Computed values

When the reaction H2* → 2 H* on Mo(110) precovered with 2.7 N(CH3)2 per nm² (1.12 nm² cell) is calculated with rev-vdW-DF2 (remark: this method missed its lab check on clean surfaces' barriers; an adsorbed state may be short-lived; the top lies below the separated reactants or products), the activation energy from the adsorbed reactant is -0.01 eV.
We ran RPBE//rev-vdW-DF2 on ring opening of adsorbed cyclo[CH(O)CHCHCHCH] to CHCHCHCHCHO* on Ir(111) and found that its activation energy from the adsorbed reactant is 0.78 eV.
When the dissociation of adsorbed CCOH into adsorbed CCO and H on Ru(10-15) is calculated with RPBE//rev-vdW-DF2, the activation energy from the adsorbed reactant is 1.27 eV.
When SiF2CH3(ads) → CH3(ads) + SiF2(ads) on PtSi(011) with Si termination, axes b < a < c is calculated with rev-vdW-DF2 (remark: this method missed its lab check), the activation energy from the adsorbed reactant is 1.25 eV.
We ran optB88-vdW//rev-vdW-DF2 on the reaction Rh(C2H4)2(acac)* → Rh(CH3C(O)CHC(CH2)O)(C2H4)2* + H* on Rh(111) precovered with 23.5 B per nm² (1.57 nm² cell, acac: acetylacetonate) (remark: the same calculation in rev-vdW-DF2 missed its lab check on clean surfaces' barriers; an adsorbed state may be short-lived; the layer has a lower arrangement that the search missed; the search may have missed a lower arrangement of the layer) and found that its activation energy from the adsorbed reactant is 1.36 eV.
When CH2CH* dissociation to CH2C* and H* on the Mo/N termination of β-Mo2N(001) is calculated with optB88-vdW//rev-vdW-DF2 (remark: the same calculation in rev-vdW-DF2 missed its lab check), the activation energy from the adsorbed reactant is 0.13 eV.
We ran rev-vdW-DF2 on the reaction SiI3CH2CHCH2* → CH2CHCH2* + SiI3* on Si-terminated CoSi2(111) (remark: this method missed its lab check) and found that its activation energy from the adsorbed reactant is 1.17 eV and its apparent activation barrier, referenced to the gas-phase reactant is 0.23 eV.
We ran r²SCAN+rVV10//rev-vdW-DF2 on SiCl2F* → SiCl2* + F* on the Si-terminated tetragonal MoSi2(112) surface (remark: the same calculation in rev-vdW-DF2 missed its lab check; the saddle has no imaginary mode on a rigid slab) and found that its activation energy from the adsorbed reactant is 0.51 eV.